First-principles data

interstitial H in amorphous In-Si-Zn oxide (In:Si:Zn = 3:1:2), 145-atom sample no. 2 by HISS + transition-state theory with r2SCAN prefactors (remark: a learned potential made the glass; the activation energy is too high, to judge by measurements on In-Ga-Zn oxides) => Ea from an Arrhenius fit of the defect diffusivity over 100–400 °C, charge state +1 1.50 eV, common logarithm of the pre-exponential diffusion constant D₀ in cm² s⁻¹, charge state +1, 100 to 400 °C -0.9